Simulation summary

## Mg₃MoN₄ (Pmn2₁), (010) in-plane biaxial strain of +1.5%
HSE06 results
me*: 2.23 m₀

## TiV2N (P4/nmm)
r2SCAN+SOC results
cell volume per atom: 11.6 Å³ per atom

## C₆H₁₆Cu₂N₂O₁₂ (P1̄), at 0.5 GPa
r2SCAN+D3(BJ) results
remark: doubtful: two programs disagree under rVV10
unit cell dimension a: 6.670 angstrom
c: 7.764 angstrom

## ZnSc₂GeO₆ (P4/mmm)
WC results
mean density of states in a window of roughly ±0.2 eV centred on EF: 0.123 states/eV per atom